At the r2SCANh level, KOsF6 (R-3) shows a computed VBM–CBM gap of 3.44 eV.
At the r2SCAN+rVV10 level, Mg2Al2Te5 (P-3m1) shows a maximum over directions of the lattice thermal conductivity (LTC) at 300 K using r²SCAN with a dispersion correction of 4.6 W/(m K).
According to hybrid DFT (HSE06), RbCuBr2 (Cmcm) has a computed Eg^dir of 3.07 eV.
At the DFT (r2SCAN) level, D022 TiAl3 (I4/mmm) shows a root-mean-square band velocity at EF of 5.45 10⁵ m/s, an a-axis plasma frequency of 4.54 eV, a ħω_p,b of 4.54 eV and an intraband plasma frequency for c-axis polarisation of 4.14 eV.
At the DFT (r2SCAN) level, Sc3TaCo4 (P4/mmm) shows a K0 of 125 GPa.
At the DFT (r2SCAN) level, CaNi2GeAs (I4mm) shows a net magnetization of 0.00 μB/atom.
According to r2SCAN+rVV10, Sr3Mg4Ge4 (Immm) has a net magnetization of 0.00 μB/atom.
At the r2SCAN with the gap of HSE06, with independent particles level, LaWBO6 (P21) shows a largest principal refractive index in the long-wavelength limit of 1.95 and a single-oscillator energy E0 of 9.9 eV.